DFT results

orthorhombic FrHPo (#38) by r²SCAN+rVV10 -> mean atoms-in-molecules (AIM) charge on Fr 0.75 e, mean atoms-in-molecules (AIM) charge on H -0.03 e, mean atoms-in-molecules (AIM) charge on Po -0.72 e
monoclinic Pd6Au3Sb (#11) by DFT-r2SCAN -> mean atoms-in-molecules (AIM) charge on Pd -0.06 e, mean atoms-in-molecules (AIM) charge on Au -0.13 e, mean atoms-in-molecules (AIM) charge on Sb 0.71 e
Au5CdAl2 (Immm) by DFT-r2SCAN -> mean atoms-in-molecules (AIM) charge on Au -0.91 e, mean atoms-in-molecules (AIM) charge on Cd 0.58 e, mean atoms-in-molecules (AIM) charge on Al 1.99 e
tetragonal NaLiCu2Cl4 (#121) by DFT-r2SCAN -> mean atoms-in-molecules (AIM) charge on Na 0.88 e, mean atoms-in-molecules (AIM) charge on Li 0.90 e, mean atoms-in-molecules (AIM) charge on Cu 0.64 e, mean atoms-in-molecules (AIM) charge on Cl -0.76 e
Rb2AgBr3 (Pnma) by r²SCAN+rVV10 -> mean atoms-in-molecules (AIM) charge on Rb 0.84 e, mean atoms-in-molecules (AIM) charge on Ag 0.43 e, mean atoms-in-molecules (AIM) charge on Br -0.70 e
orthorhombic Ti5As3 (#62) by DFT-r2SCAN -> mean atoms-in-molecules (AIM) charge on Ti 1.08 e, mean atoms-in-molecules (AIM) charge on As -1.81 e
monoclinic Rb2NpSbTe4 (#10) by r²SCAN+rVV10 -> mean atoms-in-molecules (AIM) charge on Rb 0.77 e, mean atoms-in-molecules (AIM) charge on Np 1.67 e, mean atoms-in-molecules (AIM) charge on Sb 0.75 e, mean atoms-in-molecules (AIM) charge on Te -0.99 e
monoclinic Ba6AsSe2Br3 (#12) by r²SCAN+rVV10 -> mean atoms-in-molecules (AIM) charge on Ba 1.30 e, mean atoms-in-molecules (AIM) charge on As -1.95 e, mean atoms-in-molecules (AIM) charge on Se -1.53 e, mean atoms-in-molecules (AIM) charge on Br -0.93 e
cubic Sm4MgRh (#216) by DFT-r2SCAN -> mean atoms-in-molecules (AIM) charge on Sm 0.74 e, mean atoms-in-molecules (AIM) charge on Mg -0.65 e, mean atoms-in-molecules (AIM) charge on Rh -2.19 e
hexagonal epsilon-NbN by DFT-r2SCAN -> mean atoms-in-molecules (AIM) charge on Nb 1.62 e, mean atoms-in-molecules (AIM) charge on N -1.62 e
Ca3Pt3Si (C2/m) by DFT-r2SCAN -> mean atoms-in-molecules (AIM) charge on Ca 1.39 e, mean atoms-in-molecules (AIM) charge on Pt -1.69 e, mean atoms-in-molecules (AIM) charge on Si 0.91 e
triclinic C10H8ClMnN3O2 (#2) by r²SCAN+rVV10 -> mean atoms-in-molecules (AIM) charge on Mn 1.49 e, mean atoms-in-molecules (AIM) charge on C 0.40 e, mean atoms-in-molecules (AIM) charge on O -1.28 e, mean atoms-in-molecules (AIM) charge on N -1.00 e, mean atoms-in-molecules (AIM) charge on H 0.11 e, mean atoms-in-molecules (AIM) charge on Cl -0.75 e
Y3IrPt2Sn3 (P-62m) by DFT-r2SCAN -> mean atoms-in-molecules (AIM) charge on Y 1.75 e, mean atoms-in-molecules (AIM) charge on Ir -1.63 e, mean atoms-in-molecules (AIM) charge on Pt -1.87 e, mean atoms-in-molecules (AIM) charge on Sn 0.04 e
orthorhombic Y5Ni2Au2 (#64) by DFT-r2SCAN -> mean atoms-in-molecules (AIM) charge on Y 1.56 e, mean atoms-in-molecules (AIM) charge on Ni -1.84 e, mean atoms-in-molecules (AIM) charge on Au -2.05 e
cubic Ti6AuSb (#200) by DFT-r2SCAN -> mean atoms-in-molecules (AIM) charge on Ti 0.72 e, mean atoms-in-molecules (AIM) charge on Au -2.55 e, mean atoms-in-molecules (AIM) charge on Sb -1.79 e
orthorhombic ScRhIn2 (#63) by DFT-r2SCAN -> mean atoms-in-molecules (AIM) charge on Sc 1.56 e, mean atoms-in-molecules (AIM) charge on Rh -1.42 e, mean atoms-in-molecules (AIM) charge on In -0.07 e